* SnP3 (R-3m), neutral P self-interstitial (P_i), 32-atom cell, P-rich: DFT-PBE formation enthalpy 1.85 eV
* ordered MnS0.5Se0.5 (R-3m), neutral antisite Se on the Mn sublattice (Se_Mn), 28-atom cell, from the pure elements: DFT (LDA) (remark: doubtful: it includes the strain energy of another functional's geometry) formation enthalpy 1.80 eV
* ZrTa2C3 (P-3m1), neutral antisite Ta on the Zr sublattice (Ta_Zr), 24-atom cell, from the pure elements: DFT-PBE formation enthalpy 0.78 eV
* alpha-WO3 (P4/nmm), neutral Cu interstitial (Cu_i), 32-atom cell, O-rich: DFT-r2SCAN formation enthalpy 1.33 eV
* Ta3V (P2/m), neutral antisite vanadium on the Ta sublattice (14-fold site), under -0.8% of biaxial strain in the (001) plane ({211} on the underlying cubic axes), 32-atom cell, Ta-rich: r2SCAN+SOC (remark: doubtful: it includes the strain energy of another functional's geometry) formation enthalpy -0.38 eV
* ordered AlSb0.75P0.25 (P-42m), neutral Al vacancy (V_Al), under -1% of biaxial strain in the (001) plane, 32-atom cell, from the pure elements: DFT-PBEsol formation enthalpy 2.50 eV
* InGaAlN3 (P3m1), neutral H interstitial (H_i), 24-atom cell, from the pure elements: PET-OMat-S (machine-learned potential) formation enthalpy 1.31 eV
* hexagonal-diamond Ge (P63/mmc), neutral Ge vacancy, 48-atom cell, from the pure elements: DFT-PBEsol formation enthalpy 2.18 eV [measured: Ge (Fd-3m): vacancy formation energy = 2 eV (quenching)]